Calculated properties

| Formula | Symmetry | System | Functional | Remark | Result |
|---|---|---|---|---|---|
| CuAu-ordered In0.5Al0.5As | P-4m2, no. 115 | arsenic-on-indium antisite defect (AsIn) | DD-RSH-CAM | further charges may be stable | (2+/+) defect level above the top of the valence band 0.50 eV; (2+/+) defect level below the bottom of the conduction band 1.17 eV; (+/0) defect level above the top of the valence band 0.89 eV; (+/0) defect level below the bottom of the conduction band 0.78 eV |
| tetragonal BPt3Y(001) surface | P4mm, no. 99 | outermost layer Pt, subsurface Y | r2SCAN meta-GGA | - | E_vac − E_F 3.88 eV |
| rhombohedral tricalcium tungstate | R-3, no. 148 | samarium atom occupying a calcium lattice site (SmCa) | r²SCAN with HSE06 band edges | further charges may be stable; 4f levels left out | (+/0) defect level above the top of the valence band 3.76 eV; (+/0) defect level below the bottom of the conduction band 1.11 eV |
| monoclinic Al2GeO6Sr | C2/c, no. 15 | lanthanum atom occupying a strontium lattice site (LaSr), optimal growth conditions for forming the defect | r²SCAN with HSE06 band edges | further charges may be stable | formation energy at the VBM for charge state +1 -2.98 eV |
| Bi(NO3)3 | P21/c | - | r²SCAN+rVV10 | - | χ (monolayer) 4.82 eV; geometric thickness of one layer (without vdW radii) 9.60 angstrom; bulk layer spacing d 10.89 angstrom; minimum interatomic separation between neighbouring layers 2.93 angstrom |
| AlTa2O6 | P42/mnm | (001) surface, ending in half a plane of AlO2 over TaO2, from the bulk band edges | HSE06 hybrid DFT | - | E_vac − E_CBM 2.46 eV |
| K3VO3S | P21/m | interstitial H, in the growth that favours it most | r²SCAN with HSE06 band edges | - | formation energy at the VBM for charge state +1 -1.11 eV; formation energy at the VBM for charge state 0 1.53 eV; formation energy at the VBM for charge state -1 5.36 eV |
| orthorhombic H4Rb2Zn | Pnma, no. 62 | lithium atom occupying a zinc lattice site (LiZn) | HSE06 hybrid DFT | - | (+/-) defect level above the top of the valence band 2.82 eV; (+/-) defect level below the bottom of the conduction band 2.38 eV |